Computed values

* CaMgS$_2$ (No. 166): PET-MAD-S 1.6 (machine-learned potential) average volume per atom 20 Å³/atom
* LaAuZn$_2$Sn (No. 44): r²SCAN D$_{calc}$ 8.902 g/cm^3, mean nearest-neighbour distance 2.733 Å, lattice parameter a 4.470 Å, unit cell dimension b 4.471 Å, unit-cell parameter c 10.93 Å, mean distance d$_{avg}$ of the 5 nearest atoms from the Sn site 2.725 Å
* GeSi$_5$ (No. 44), -2.25% [010] uniaxial strain: GGA-PBEsol (remark: without LO-TO splitting) highest phonon wavenumber at q = 0 (without LO–TO splitting) 509 1/cm
* Mg6ZnO7 (I4/mmm), +2.4% biaxial strain in the (110) plane: GGA-PBEsol energy difference ΔE with respect to the unstrained lattice 9.477 meV atom⁻¹, mean in-plane normal stress in the tension-positive convention 6.634 GPa
* Hf$_2$InC (No. 160): RPA@r2SCAN formation energy per atom -0.7 eV/atom
* BaMgAu2V2O8 (P-3): SCAN+rVV10 average volume per atom 13 Å³/atom
* RbAlO2 (I-42d): r²SCAN hole effective mass (harmonic mean over directions) 1.835 m_e
* Ca₃PBr₃ (No. 221), at the lattice parameters of Ca₃AsBr₃: DD-r2SCANH calculated minimum vertical band gap 3.250 eV
* MgZrTa (No. 67): HSE (remark: doubtful: it includes the strain energy of another functional's geometry) formation energy per atom 0.1 eV/atom
* Sc$_2$SnC (No. 166): GGA-PBEsol (remark: without LO-TO splitting) highest phonon wavenumber at q = 0 (without LO–TO splitting) 522 1/cm
* Li$_5$NbO$_5$ (No. 12): HSE formation energy per atom -2.3 eV/atom
* AgRbK$_2$OI$_2$ (No. 107): DFT-LDA (remark: doubtful) hole effective mass (harmonic mean over directions) 2.211 m_e
* BaSr2Mg2O5 (C2/m): rigid-ion Morse (force field) (remark: without LO-TO splitting) highest phonon wavenumber at q = 0 (without LO–TO splitting) 539 1/cm
* NaLa$_2$NbO$_6$ (No. 146): HSE formation energy per atom -3.1 eV/atom
* InGa$_2$AlP$_4$ (No. 111), biaxially strained by +0.5% in the (001) plane: r²SCAN perpendicular strain ε$_⊥$ along the (001) normal -0.462 %
* HfZrGe$_2$O$_8$ (No. 82): r²SCAN (remark: doubtful) hole effective mass (harmonic mean over directions) 1.468 m_e
* TiNbWAg (No. 47): r2SCAN+SOC DOS within ~0.2 eV of E$_F$ 0.864 states/eV per atom, average band velocity magnitude at E$_F$ 3.480 10⁵ m/s
* CaIrSn$_3$ (No. 107): GGA-PBEsol single-crystal elastic constant C33 112.7 GPa, single-crystal elastic constant C44 6.66 GPa, Drude plasma energy ħω_p averaged over directions 3.752 eV, in-plane Drude plasma frequency 3.356 eV, intraband plasma frequency ω$_p$ (E ∥ c) 4.438 eV, orientationally averaged ρλ figure of merit 22.23 10⁻¹⁶ Ω m²
* Rb$_2$CsKAg$_4$Te$_4$ (No. 12): r²SCAN lowest optical phonon frequency at Γ (imaginary shown as negative) 32.37 1/cm
* GaAl$_7$N$_4$As$_4$ (No. 160): HSE DOS within ~0.4 eV of E$_F$ 0.056 states/eV per atom
* YCoH$_6$ (No. 166): GGA-PBEsol average volume per atom 7 Å³/atom
* Ti$_3$Pt$_3$Ge$_2$Si (No. 119): HSE calculated E$_g$ 1.7 eV
* TaCuSn (P63/mmc): HISS (remark: without LO-TO splitting) highest phonon wavenumber at q = 0 (without LO–TO splitting) 208 1/cm
* Sn$_2$GeSi (No. 122): vdW-DF-cx average volume per atom 28 Å³/atom